rev-vdW-DF2 gives ordered Ta0.625Nb0.375 (Im-3m) (remark: doubtful) a D(E) averaged from about 0.2 eV below to about 0.2 eV above EF of 1.463 states/eV per atom.

MS-B86bl predicts that Mn3Si (Pm-3n) (spins alternating (111) planes) has a D(E) averaged from about 0.2 eV below to about 0.2 eV above EF of 0.844 states/eV per atom and a max. atomic spin moment ms of 1.286 μ_B. Experimentally, Mn3Si (DO3, Fm-3m) has an ordered moment of 1.7 μB (for Mn, B site, neutron diffraction).

r2SCAN predicts that RuCuCe2Si2 (P-4m2) ((001) plane strained biaxially by +1.5%, remaining dimensions unchanged) has a D(E) averaged from about 0.2 eV below to about 0.2 eV above EF of 1.407 states/eV per atom, a spin polarization around the Fermi energy of 60.69 % and a max. atomic spin moment ms of 0.960 μ_B.

PBEsol predicts that CuMnSc2Si4 (Amm2) has a D(E) averaged from about 0.2 eV below to about 0.2 eV above EF of 0.509 states/eV per atom, a spin polarization around the Fermi energy of 1.33 % and a max. atomic spin moment ms of 1.496 μ_B.

PBEsol predicts that NiPdBa2Sb2 (P-6m2) (+2.4% biaxial strain parallel to (0001)) has a D(E) averaged from about 0.2 eV below to about 0.2 eV above EF of 0.972 states/eV per atom, a spin polarization around the Fermi energy of -19.14 %, a max. atomic spin moment ms of 0.297 μ_B, a strain energy per atom of 13.68 meV/atom and a mean in-plane stress σ∥ (positive = tensile) of 3.073 GPa.

r2SCAN predicts that VGe (P213) has a D(E) averaged from about 0.2 eV below to about 0.2 eV above EF of 0.489 states/eV per atom, a G_VRH of 78.76 GPa, a Young's modulus E in the Hill approximation of 204.4 GPa, a C11 of 287.4 GPa, a C12 of 108.5 GPa and a C44 of 72.36 GPa.

PBEsol gives titanium monoantimonide (P213) a D(E) averaged from about 0.2 eV below to about 0.2 eV above EF of 0.537 states/eV per atom, a G_VRH of 64.86 GPa, a Young's modulus E in the Hill approximation of 164.0 GPa, a C11 of 227.1 GPa, a C12 of 60.31 GPa and a C44 of 54.78 GPa.

AM05 gives Cs2N2F (C2/m) a D(E) averaged from about 0.2 eV below to about 0.2 eV above EF of 0.513 states/eV per atom.

r2SCAN gives ordered In0.75Ga0.25Lu (P4/mmm) a D(E) averaged from about 0.2 eV below to about 0.2 eV above EF of 0.635 states/eV per atom.

r2SCAN+SOC predicts that IrCr (P4/mmm) (remark: doubtful: a missing or small moment may come from starting with too little spin, or none) has a D(E) averaged from about 0.2 eV below to about 0.2 eV above EF of 0.849 states/eV per atom.

PBEsol predicts that Al3TaTi2 (Cmmm) (under uniaxial strain of -1.2% in the [100] direction) has a D(E) averaged from about 0.2 eV below to about 0.2 eV above EF of 0.676 states/eV per atom, a strain energy per atom of 0.889 meV/atom and a uniaxial stress σ (positive in tension) of -1.208 GPa.

HSE06 gives Heusler InCo2Fe a D(E) averaged from about 0.2 eV below to about 0.2 eV above EF of 0.475 states/eV per atom, a spin polarization around the Fermi energy of -53.10 %, a G_VRH of 68.81 GPa, a Young's modulus E in the Hill approximation of 170.8 GPa, a C11 of 171.0 GPa and a C12 of 79.20 GPa.